Calculated properties

When rhombohedral Ti3S3Se2Te (R3) (on the lattice of Hf3S3Se2Te) is calculated with HSE06+D3(BJ) (remark: without LO-TO splitting), the highest Γ-point phonon frequency is 329 cm⁻¹.
When tetragonal Ga4AsBi3 (I-42m) is calculated with GGA-PBEsol (remark: without LO-TO splitting), the highest Γ-point phonon frequency is 227 cm⁻¹.
We ran PET-OMat-S+D3(BJ) (machine-learned potential) on orthorhombic platinum mercury oxide (Pt3HgO6) (Cmmm) (remark: without LO-TO splitting) and found that its highest Γ-point phonon frequency is 659 cm⁻¹.
We ran SG4 on stannite ZnCu2GeTe4 (+1.5% uniaxial strain along [100]) (remark: without LO-TO splitting) and found that its highest Γ-point phonon frequency is 222 cm⁻¹.